{"formula": "Hg3Zn3Se2S2Te2", "sg": "Cm", "xc": "r²SCAN", "CBM effective mass [mₑ]": 0.06}
{"formula": "rhombohedral MgZn₃S₂Se₂", "sg": "R3m, No. 160", "xc": "PBEsol", "computed band-gap energy [eV]": 0.00}
{"formula": "orthorhombic AlMo₅", "sg": "Cmmm, No. 65", "xc": "PBEsol", "θD^el [K]": 436.2}
{"formula": "In6Sb2Se3S", "sg": "Amm2", "xc": "PET-OMAD-S (machine-learned potential)", "E_f [eV atom⁻¹]": -0.32}
{"formula": "NiNbAl2", "sg": "P4/mmm", "xc": "HSE06", "computed band-gap energy [eV]": 0.00}
{"formula": "SnPbSeTe", "sg": "Pmm2", "xc": "PBEsol", "V/N [Å3/atom]": 30.6}
{"formula": "hexagonal Cd₂MnTe₃", "sg": "P6₃mc, No. 186", "xc": "PBEsol", "remark": "not the ground state", "bulk modulus B [GPa]": 42}
{"formula": "rhombohedral In₃Ga₂As₅", "sg": "R3m, No. 160", "case": "+3% (0001) biaxial strain", "xc": "r²SCAN", "lattice parameter a [Å]": 4.322, "c [Å]": 50.76, "mass density [g/cm³]": 5.208, "average nearest-neighbor distance ⟨dNN⟩ [Å]": 2.558, "shortest bond length from As to its first coordination sphere [Å]": 2.454, "maximum first-shell As–neighbour separation r_max [Å]": 2.650}